First-principles data

[r²SCAN] Hf2NbTe6 (P-31c) (remark: doubtful: it includes the strain energy of another functional's geometry): energy per atom referenced to the P3̄1m-ordered phase with 67% unlike pairs = 0.395 meV per atom
[r²SCAN] indium monophosphide (InP) (#194): calculated band gap Eg = 0.00 eV; vs observed: InP (phase not stated): band gap = 1.35 eV (direct, unstrained)
[MEAM (force field)] Mn₂Fe₅Co (#44): wavenumber of the lowest-lying optical phonon at the Brillouin zone centre (negative if imaginary) = 82.64 1/cm
[MACE-MPA-0 (machine-learned potential)] WCo₂Cu (#139): shear modulus (VRH average) = 103.4 GPa, E_Hill = 272.1 GPa, single-crystal elastic constant C11 = 316.2 GPa, single-crystal elastic constant C12 = 188.0 GPa, single-crystal elastic constant C13 = 218.8 GPa, single-crystal elastic constant C33 = 344.3 GPa